Crystal & Symmetry & System & Functional & Remark & Result \\
\hline
HfTaZr₂Nb₂N₆ & P3m1 & 1 + 1 superlattice & r2SCAN & - & average volume per atom 11.3 A^3/atom \\
antiperovskite CdCNi₃ & Pm-3m & - & PBEsol & - & ΔEf -0.04 eV/atom \\
NbOS & - & free-standing 2D crystal, two layers, turned 180°, O over S & PBE & doubtful & workfunction 6.02 eV \\
GaAlP₂ & P-4m2 & - & r2SCAN & - & reciprocal of the direction-averaged inverse hole effective mass 0.293 m0 \\